Simulation summary

NbVSiN in R3m, pressure: 3 GPa | r2SCAN | density of states N(E) averaged over approximately E$_{F}$ ± 0.2 eV 0.902 states/eV per atom | ⟨v$_{F}$⟩ 3.064 10⁵ m/s
AuCoVY in Amm2, pressure: 10 GPa | PBEsol | cell volume per atom 17 Å³ per atom
NiAsSe3 in C2/m, -1.2% biaxial strain in the (001) plane | rev-vdW-DF2 | density of states N(E) averaged over approximately E$_{F}$ ± 0.2 eV 0.622 states/eV per atom | strain energy 1.522 meV/atom | average in-plane stress (tensile positive) -0.841 GPa
HfZrO$_{4}$ (hafnium zirconate) in Pmmn, +1% biaxial strain parallel to (001) | PBEsol | minimum optical phonon frequency ω$_{min}$ at the Γ point (imaginary modes negative) 25.10 cm^-1 | ⟨ε$_{∞}$⟩ 5.376 | long-wavelength index of refraction (isotropic average) 2.319